Simulation summary

DFT-PBEsol run on Na3LiTe2 [P-4m2, No. 115] finished: bulk modulus = 22 GPa
DFT-PBEsol run on Ru2PtNi [Pmmm, No. 47] finished: bulk modulus = 299 GPa
DFT-PBEsol run on In5N4As [Imm2, No. 44] finished: bulk modulus = 111 GPa
PET-MAD-S 1.6 (machine-learned potential) run on CaPd2Au4 [I4/mmm, No. 139] finished: bulk modulus = 110 GPa
BEEF-vdW run on Ta3Ir [Pm-3n, No. 223] finished: bulk modulus = 242 GPa
MACE-MPA-0 (machine-learned potential) run on Al3GaAs2Sb2 [C2, No. 5] finished: bulk modulus = 59 GPa
DFT-PBEsol run on PdCuAl2 [P4/mmm] finished: bulk modulus = 153 GPa
DFT (r2SCAN) run on LaMoO4 [C2/c, No. 15] finished: bulk modulus = 127 GPa
DFT-PBEsol run on TiIrPtNi [Pmmm, No. 47] finished: bulk modulus = 268 GPa
DFT-PBEsol run on Sc2CuRu [P4/mmm, No. 123] finished: bulk modulus = 128 GPa
PET-OMat-S (machine-learned potential) run on LaLuH4 [P4/mmm], 1 + 1 superlattice finished: bulk modulus = 76 GPa
PET-OMAD-S (machine-learned potential) run on Nb3W5 [I-4m2] finished: bulk modulus = 237 GPa
PET-MAD-S 1.6 (machine-learned potential) run on Ga5AlSb5As [P3m1, No. 156] finished: bulk modulus = 53 GPa
PET-OMat-S (machine-learned potential) run on VMg3Se4 [P-43m, No. 215] finished: bulk modulus = 19 GPa
DFT-PBEsol run on AgZnBi [C2/m, No. 12] finished: bulk modulus = 63 GPa
DFT-PBEsol run on BeAlSiP3 [Cc, No. 9] finished: bulk modulus = 92 GPa
hybrid DFT (HSE06) run on TaNbSiC3 [P3m1, No. 156] finished: bulk modulus = 216 GPa
DFT-PBEsol run on Hf2TaNi [P4/mmm, No. 123] finished: bulk modulus = 159 GPa
PET-OMAD-S (machine-learned potential) run on NaAgLiRhH6 [F-43m, No. 216] finished: bulk modulus = 62 GPa
PET-MAD-S 1.6 (machine-learned potential) run on ScTlGeCl6 [P312] finished: bulk modulus = 18 GPa
DFT-PBEsol run on MgZnCd2STe3 [Pm, No. 6] finished: bulk modulus = 45 GPa
DFT-PBEsol run on Zr8AgAuIn2 [C2/m, No. 12] finished: bulk modulus = 105 GPa
DFT-PBEsol run on Al4Si4AsP3 [Cm, No. 8] finished: bulk modulus = 85 GPa
DFT-PBEsol run on Rb2LiZrOF5 [I4mm] finished: bulk modulus = 38 GPa